Simulation summary

formula, space group, system, functional, surface energy γ [J m-2]
BaCuSn2, Cmcm, "(001) surface, ending in BaCuSn2 over BaCuSn2", r2SCAN, 0.7
Cu2SiS3, Cmc21, "(100) surface, ending in CuS over SiS", r2SCAN, 0.3
murchisite (Cr5S6), P-31c, "(2-1-14) slab, 3 S termination above 5 Cr", r2SCAN, 0.7
Ti3Ru4Zn(0001) surface, R-3m, a half layer of Zn termination above Ru, r2SCAN, 2.5
hexagonal vanadium disilicide(10-10) surface, -, a half layer of V termination above 2 Si, r2SCAN, 2.3
Al8C3N4(0001) surface, R-3m, Al termination above C, r2SCAN, 1.1
Er2Pd2In(100) surface, P4/mbm, a half layer of In termination above Pd, r2SCAN, 1.4
Mg(BF4)F(010) surface, C2/c, 2 F termination above B, r2SCAN, 0.4
orthorhombic distrontium silicide(100) surface, Pnma, Sr termination above Sr, r2SCAN, 0.7
Er5Au2Bi, I4/mcm, "(001) surface, ending in half a plane of Bi over 2 Er", r2SCAN, 0.9
Sr4Bi2O(103) surface, I4/mmm, a half layer of Sr termination above Bi, r²SCAN+rVV10, 0.8
HfPdSb, Pnma, "(100) surface, ending in Hf over Pd", r2SCAN, 1.2
chromium oxide bromide (CrOBr), Pmmn, "(001) slab, Br termination above Cr", r²SCAN+U+rVV10, 0.1
Ir6Sn5B2(10-10) surface, P-62m, Sn termination above Sn and 2 Ir, r2SCAN, 1.3
CrTiWO6(100) surface, P4_2nm, 3 O termination above CrTiW, r²SCAN+U, 1.4
cupric selenite (CuSeO3), P-1, "(01-1) slab, Se (out of SeO) termination above O, a half layer of Cu, O (out of SeO) and O", r2SCAN, 0.2